Simulation summary

Ga2O3 in the amorphous phase, Ga atom (bonded to 4 O; 3.59 Å from the defect) at an O vacancy (charge +2; the missing O was bonded to 4 Ga; nearest metals Ga at 2.1 Å, Ga at 2.2 Å, Ga at 2.3 Å, Ga at 2.4 Å and Ga at 3.3 Å); r2SCAN (remark: such values missed their lab check; a learned potential made the glass; the sign means little, as η is near 1); ⁷¹Ga QCC (C_Q): -13.7 MHz; asymmetry parameter of the nuclear quadrupole interaction: 0.96
amorphous InGaZnO4 of low density (5.24 g/cm³), Ga atom (bonded to 4 O; 3.88 Å from the defect) at an O vacancy (charge +2; the missing O was bonded to 2 Ga and 1 Zn; nearest metals Ga at 2.2 Å, Zn at 2.3 Å, Ga at 2.6 Å, Zn at 3.0 Å and Ga at 3.3 Å); r2SCAN (remark: such values missed their lab check; a learned potential made the glass; the structure isn't a minimum in HSE06; includes a lasting rearrangement of the glass); ⁷¹Ga QCC (C_Q): 19.6 MHz; asymmetry parameter of the nuclear quadrupole interaction: 0.80